At the r2SCAN+U level, cubic perovskite RbNiF$_3$ shows a ferromagnetic stabilization energy at fixed geometry of -63.3 meV per magnetic atom, a Δ(E$_{AFM}$ − E$_{FM}$) per +1% volumetric strain of 2.04 meV per magnetic atom, a relative volume excess of the ferromagnetic state over the antiparallel spin state of 0.56 %, a ratio of local moment magnitudes in the ferromagnetic state to those in the antiferromagnetic state of 1.02, a relative decrease in the AFM stabilization energy for a 1% volume expansion of 3.2 % and an E_↑↑ − E_↑↓ with the same cell and atomic positions for both spin configurations of 63 meV per magnetic atom. According to r2SCAN+U, perovskite KNiF$_3$ has a ferromagnetic stabilization energy at fixed geometry of -72.4 meV per magnetic atom, a Δ(E$_{AFM}$ − E$_{FM}$) per +1% volumetric strain of 2.32 meV per magnetic atom, a relative volume excess of the ferromagnetic state over the antiparallel spin state of 0.65 %, a ratio of local moment magnitudes in the ferromagnetic state to those in the antiferromagnetic state of 1.02, a relative decrease in the AFM stabilization energy for a 1% volume expansion of 3.2 % and an E_↑↑ − E_↑↓ with the same cell and atomic positions for both spin configurations of 72 meV per magnetic atom. According to PBE, rock-salt MnN (space group Fm-3m) has a ferromagnetic stabilization energy at fixed geometry of -89.8 meV per magnetic atom, a Δ(E$_{AFM}$ − E$_{FM}$) per +1% volumetric strain of -4.25 meV per magnetic atom and a ratio of local moment magnitudes in the ferromagnetic state to those in the antiferromagnetic state of 0.95. According to r2SCAN, thiospinel CoRh$_2$S$_4$ (space group Fd$\bar{3}$m) has a ferromagnetic stabilization energy at fixed geometry of -107.7 meV per magnetic atom, a Δ(E$_{AFM}$ − E$_{FM}$) per +1% volumetric strain of 8.71 meV per magnetic atom, a relative volume excess of the ferromagnetic state over the antiparallel spin state of 1.02 % and a ratio of local moment magnitudes in the ferromagnetic state to those in the antiferromagnetic state of 1.14. At the r2SCAN+U level, MgAlCrO4 (space group P4122) shows a ferromagnetic stabilization energy at fixed geometry of -21.3 meV per magnetic atom, a Δ(E$_{AFM}$ − E$_{FM}$) per +1% volumetric strain of 1.88 meV per magnetic atom, a ratio of local moment magnitudes in the ferromagnetic state to those in the antiferromagnetic state of 1.01, a relative volume excess of the ferromagnetic state over the antiparallel spin state of 0.22 %, a relative decrease in the AFM stabilization energy for a 1% volume expansion of 8.8 % and an E_↑↑ − E_↑↓ with the same cell and atomic positions for both spin configurations of 21 meV per magnetic atom. At the r2SCAN+U level, Rb$_2$NiF$_4$ (space group I4/mmm) shows a ferromagnetic stabilization energy at fixed geometry of -44.5 meV per magnetic atom, a Δ(E$_{AFM}$ − E$_{FM}$) per +1% volumetric strain of 1.04 meV per magnetic atom, a ratio of local moment magnitudes in the ferromagnetic state to those in the antiferromagnetic state of 1.01 and a relative volume excess of the ferromagnetic state over the antiparallel spin state of 0.30 %. At the r2SCAN+U level, layered Li$_2$MnO$_3$ (space group C2/m) shows a ferromagnetic stabilization energy at fixed geometry of -0.4 meV per magnetic atom, a Δ(E$_{AFM}$ − E$_{FM}$) per +1% volumetric strain of 0.04 meV per magnetic atom, a relative volume excess of the ferromagnetic state over the antiparallel spin state of 0.01 %, a ratio of local moment magnitudes in the ferromagnetic state to those in the antiferromagnetic state of 1.00, a magnitude of the change in the energy difference between parallel and antiparallel spin configurations on 1% volume expansion of 0.04 meV per magnetic atom and a magnitude of the volume change needed to make the two magnetic orders degenerate of 10.9 %. At the r2SCAN+U level, delafossite CuCrO$_2$ shows a ferromagnetic stabilization energy at fixed geometry of -11.4 meV per magnetic atom, a Δ(E$_{AFM}$ − E$_{FM}$) per +1% volumetric strain of 3.62 meV per magnetic atom, a relative volume excess of the ferromagnetic state over the antiparallel spin state of 0.77 %, a ratio of local moment magnitudes in the ferromagnetic state to those in the antiferromagnetic state of 1.01, a magnitude of the change in the energy difference between parallel and antiparallel spin configurations on 1% volume expansion of 3.62 meV per magnetic atom and a magnitude of the volume change needed to make the two magnetic orders degenerate of 1.6 %.